Computed values

CoNiAl2 (P4/mmm) | DFT (r2SCAN) (remark: doubtful) | volume per atom: 12 Å3/atom